{"compound": "argutite (germanium dioxide)", "system": "point defect Cr(Ge), charge +1, spin 1/2, about D2h symmetry, nucleus: Ge with 6 O at 1.86 to 1.92 Å, 3.44 Å from the atom with the most spin, mean of 4 alike", "method": "DD-PBE0 on HSE06 geometries", "quadrupole coupling eQVzz/h of ⁷³Ge [MHz]": 16.2, "net spin on the atom (in its Voronoi cell) [electrons]": 0.001}
{"compound": "monoclinic ZrO2", "space_group": "P21/c", "system": "Ga on Zr's site next to Ge on Zr's site, charge 0, spin 1/2, about C1 symmetry, nucleus: Ge with 6 O at 1.87 to 2.00 Å, part of the defect, 1.88 Å from the atom with the most spin", "method": "DFT-HSE06", "remark": "a lower, rearranged state exists", "quadrupole coupling eQVzz/h of ⁷³Ge [MHz]": -11.8, "field-gradient asymmetry η": 0.14, "net spin on the atom (in its Voronoi cell) [electrons]": -0.008, "net s spin on the atom (in its PAW sphere) [electrons]": -0.004, "net p spin on the atom (in its PAW sphere) [electrons]": -0.006}